Computed values

According to DFT (PBE), ScPb2TaO6 in Amm2 has an average volume per atom of 14.2 A^3/atom.
According to DFT (PBEsol), In5AlN6 in P-4m2 (under biaxial strain of +0.75% in the (001) plane) has an average volume per atom of 14.6 A^3/atom.